Calculated properties

When thermal ALD of Ru on Ru(0001) from RuCl4, then Si2H6 (doses: 10 Pa for 2 s then 100 Pa for 10 s, with 5 s purges) is calculated with a mean-field microkinetic model on r2SCAN+rVV10//rev-vdW-DF2 (worse than guessing on published processes) (remark: this model missed its lab check; some by-products' volatility is assumed; the precursor may be bound too weakly, as this method favours another spin), the lower bound of the atomic layer deposition temperature window, scanned over 50–400 °C is 300 °C. We ran a mean-field microkinetic model on rev-vdW-DF2 (worse than guessing on published processes) on thermal atomic layer deposition of Ir by exposing Ir(211) to (η⁵-C₅H₅)Ir(C₂H₄)₂, O3 and H2 in that order (doses: 10 Pa for 2 s then 100 Pa for 10 s then 100 Pa for 10 s, with 5 s purges) (remark: this model missed its lab check; every site acts as a step edge in the model; the precursor already loosens a ligand as it lands; the model has no sink for the precursor's carbon, so any that stays limits growth; the precursor may go on decomposing, so the real window may end far lower; the film may be impure; by-products leave only because the model's crowding weakens their binding; the window has gaps; near this end, the cycles swing, perhaps falsely, and their mean is taken) and found that its lower bound of the atomic layer deposition temperature window, scanned over 50–400 °C is 50 °C. We ran a mean-field microkinetic model on optB88-vdW//rev-vdW-DF2 (worse than guessing on published processes) on thermal ALD of rhodium films on the (111) surface of rhodium from successive pulses of [Rh(η5-C5H4Et)(CO)2], HI and H2 (doses: 10 Pa for 2 s then 100 Pa for 10 s then 100 Pa for 10 s, with 5 s purges) (remark: this model missed its lab check; the model has no sink for the precursor's carbon, so any that stays limits growth; the window has gaps) and found that its lower bound of the atomic layer deposition temperature window, scanned over 50–400 °C is 100 °C. We ran a mean-field microkinetic model on optB88-vdW//rev-vdW-DF2 (worse than guessing on published processes) on thermal-mode ALD Mo on Mo(321) (precursor: MoF6, co-reactant: SiH4) (doses: 10 Pa for 2 s then 100 Pa for 10 s, with 5 s purges) (remark: this model missed its lab check; every site acts as a step edge in the model; some by-products' volatility is assumed; near this end, the outcome rests on a by-product's vapour pressure, which is very unsure) and found that its lower bound of the atomic layer deposition temperature window, scanned over 50–400 °C is 50 °C.